Simulation summary

Compound; Case; Method; Remark; Result
isolated neutral Li–Cd diatomic system; lowest potential curve found, separated-atom asymptote set to zero; scalar-relativistic MP2; not checked against measurements; "interaction energy at a separation of 1.4 Å 7.700 eV; interaction energy at a separation of 1.5 Å 5.644 eV; interaction energy at a separation of 1.6 Å 4.175 eV; interaction energy at a separation of 1.8 Å 2.331 eV; interaction energy at a separation of 2 Å 1.218 eV; interaction energy at a separation of 2.2 Å 0.601 eV"
GaH(CH3)2···Al(CH3)3 product complex formed by gas-phase ligand exchange between Ga(CH3)3 and AlH(CH3)2; calculated as a singlet; ωB97X-D3(BJ); -; "Al-C internuclear distance for the bond formed in going from reactants to products 1.95 Å; Mayer bond order for the aluminum–carbon bond established in the course of the reaction 1.11"